| crystal | symmetry | system | functional | remark | result |
|---|---|---|---|---|---|
| ZnIn5 | R32 | +1% biaxial strain in the (0001) plane, other dimensions held | DFT-r2SCAN | doubtful | strain energy Es 1.132 meV atom⁻¹ |
| W2SeTe3 | P3m1 | +3.6% biaxial strain in the (0001) plane, other dimensions held | rVV10 | - | strain energy Es 30.56 meV atom⁻¹; ⟨σ∥⟩ (tension positive) 5.019 GPa |
| La2OSe2 | P21/c | -1.6% biaxial strain in the (001) plane | PET-MAD-S 1.6 (machine-learned potential) | - | strain energy Es 4.483 meV atom⁻¹; ⟨σ∥⟩ (tension positive) -1.855 GPa |
| YLuO3 (yttrium lutetium oxide) | R3c, #161 | +1.5% axial strain in the [11-20] direction | DFT-PBE | doubtful: it includes the strain energy of another functional's geometry | strain energy Es 0.324 meV atom⁻¹ |
| GeC5Si2 | Cm, #8 | -1% axial strain in the [100] direction | DFT-PBE | - | strain energy Es 1.756 meV atom⁻¹; uniaxial stress (tension positive) -5.747 GPa |
| β-Si3N4 | P63/m | -2.4% biaxial strain in the (0001) plane | DFT (LDA) | - | strain energy Es 22.04 meV atom⁻¹; ⟨σ∥⟩ (tension positive) -14.11 GPa |
| cubic perovskite SrTiO3 | - | +1% axial strain in the [001] direction | PET-OMat-S (machine-learned potential) | - | strain energy Es 0.963 meV atom⁻¹; uniaxial stress (tension positive) 2.489 GPa |
| ordered Ge0.75Si0.25O2 | P2, #3 | (001)-plane biaxial strain: -1% | PET-OMat-S (machine-learned potential) | - | strain energy Es 2.555 meV atom⁻¹; ⟨σ∥⟩ (tension positive) -4.589 GPa |